Simulation summary

When CoTa in Pm-3m is calculated with r2SCAN meta-GGA (remark: not the ground state), the elastic constant C12 is 161.5 GPa, the elastic constant C44 is 106.7 GPa, the largest spin moment on one atom is 1.669 μB and the Poisson's ratio (Hill average) is 0.305.